Simulation summary

compound & space group & expt. & theory & result \\
\hline
t-ZrO2 & - & Young's modulus = 210 GPa (tetragonal, ceramic, approximate value, Y2O3-stabilised); ZrO2 (monoclinic, P21/c): shear modulus = 97 GPa (polycrystal, extrapolated to zero porosity) & PBEsol & modulus of rigidity (Hill average) 76.92 GPa; Young's modulus (Voigt–Reuss–Hill average) 203.4 GPa; C11 372.5 GPa; C12 223.3 GPa; C13 65.50 GPa; C33 312.1 GPa \\
orthorhombic CsCuClBr & Cmcm & - & MACE-MPA-0 (machine-learned potential) & modulus of rigidity (Hill average) 8.16 GPa; Young's modulus (Voigt–Reuss–Hill average) 21.22 GPa; Voigt-Reuss-Hill Poisson ratio ν_VRH 0.300; polycrystalline longitudinal sound velocity 2.667 km/s; polycrystalline shear wave velocity 1.425 km/s; Debye temperature ΘD from the average sound velocity 149.0 K \\
tetragonal MgHg2WN4 & I-42m & - & PBEsol & modulus of rigidity (Hill average) 30.12 GPa; Young's modulus (Voigt–Reuss–Hill average) 83.61 GPa; C11 159.3 GPa; C12 103.8 GPa; C13 106.4 GPa \\
rhombohedral CdIn4P4S & R3m & - & PET-OMAD-S (machine-learned potential) & modulus of rigidity (Hill average) 28.18 GPa; Young's modulus (Voigt–Reuss–Hill average) 73.39 GPa; C11 106.7 GPa; C12 42.76 GPa; C13 35.81 GPa; C33 113.8 GPa \\
rhombohedral In7P2As3Sb2 & R3m & - & PBEsol & modulus of rigidity (Hill average) 24.32 GPa; Young's modulus (Voigt–Reuss–Hill average) 63.31 GPa; C11 89.37 GPa; C12 37.76 GPa; C13 31.26 GPa; C33 99.80 GPa \\
orthorhombic Mg2CdNi3Zn2 & Immm & - & SevenNet-0 (machine-learned potential) & modulus of rigidity (Hill average) 22.08 GPa; Young's modulus (Voigt–Reuss–Hill average) 61.74 GPa; Voigt-Reuss-Hill Poisson ratio ν_VRH 0.398; polycrystalline longitudinal sound velocity 4.386 km/s; polycrystalline shear wave velocity 1.804 km/s; Debye temperature ΘD from the average sound velocity 250.3 K \\
Pt2IrCu3 & P4/mmm & - & MACE-MPA-0 (machine-learned potential) & modulus of rigidity (Hill average) 64.06 GPa; Young's modulus (Voigt–Reuss–Hill average) 172.3 GPa; C11 317.0 GPa; C12 102.4 GPa; C13 161.2 GPa; C33 202.4 GPa \\
orthorhombic CdMg3S3Se & Pmm2 & - & WC & modulus of rigidity (Hill average) 16.28 GPa; Young's modulus (Voigt–Reuss–Hill average) 44.59 GPa; Voigt-Reuss-Hill Poisson ratio ν_VRH 0.369; polycrystalline longitudinal sound velocity 5.050 km/s; polycrystalline shear wave velocity 2.299 km/s \\
orthorhombic MgCu2GeTe2Se2 & Fmm2 & - & PBEsol & modulus of rigidity (Hill average) 20.85 GPa; Young's modulus (Voigt–Reuss–Hill average) 55.69 GPa; ω_max(Γ) of the simulation cell 264.6 cm-1; energy of mixing ΔE_mix (reference states: MgCu2GeSe4 and MgCu2GeTe4, both in space group I-42m) 15.80 meV per atom; Voigt-Reuss-Hill Poisson ratio ν_VRH 0.335; polycrystalline longitudinal sound velocity 3.981 km/s \\
trigonal VNbP2 & P-3m1 & - & PET-OMat-S (machine-learned potential) & modulus of rigidity (Hill average) 103.0 GPa; Young's modulus (Voigt–Reuss–Hill average) 253.9 GPa; C11 218.5 GPa; C12 87.10 GPa; C13 134.5 GPa; C33 337.5 GPa \\
Pb2Si3Ge5 & R3m & - & PET-OMAD-S (machine-learned potential) & modulus of rigidity (Hill average) 21.74 GPa; Young's modulus (Voigt–Reuss–Hill average) 57.67 GPa; C11 87.76 GPa; C12 38.01 GPa; C13 36.10 GPa; C33 104.1 GPa \\
trigonal RbNaAg2Se2 & P-3m1 & - & PET-MAD-S 1.6 (machine-learned potential) & modulus of rigidity (Hill average) 15.04 GPa; Young's modulus (Voigt–Reuss–Hill average) 38.70 GPa; C11 78.35 GPa; C12 35.81 GPa; C13 18.76 GPa; C33 24.70 GPa \\
orthorhombic Mo3WIr2Ni2 & Fmm2 & - & MACE-MPA-0 (machine-learned potential) & modulus of rigidity (Hill average) 119.4 GPa; Young's modulus (Voigt–Reuss–Hill average) 314.1 GPa; ω_max(Γ) of the simulation cell 192.5 cm-1; energy of mixing ΔE_mix (reference states: Mo2IrNi and W2IrNi, both in space group Pmmm) -0.178 meV per atom; Voigt-Reuss-Hill Poisson ratio ν_VRH 0.315; polycrystalline longitudinal sound velocity 5.556 km/s \\
SrCaZrPbO6 & R3 & - & r2SCAN & modulus of rigidity (Hill average) 65.71 GPa; Young's modulus (Voigt–Reuss–Hill average) 170.1 GPa; C11 253.1 GPa; C12 118.2 GPa; C13 88.01 GPa; C33 177.7 GPa \\
tetragonal Cs4Ba3SrBi4 & I-42m & - & PET-OMAD-S (machine-learned potential) & modulus of rigidity (Hill average) 5.42 GPa; Young's modulus (Voigt–Reuss–Hill average) 14.06 GPa; ω_max(Γ) of the simulation cell 116.3 cm-1; energy of mixing ΔE_mix (reference states: CsSrBi and CsBaBi, both in space group P4/nmm) 1.511 meV per atom; Voigt-Reuss-Hill Poisson ratio ν_VRH 0.298; polycrystalline longitudinal sound velocity 1.950 km/s \\
Ca2AlTaO6 & Fm-3m & - & PBEsol & modulus of rigidity (Hill average) 110.1 GPa; Young's modulus (Voigt–Reuss–Hill average) 276.8 GPa; C11 352.0 GPa; C12 108.8 GPa; C44 103.0 GPa \\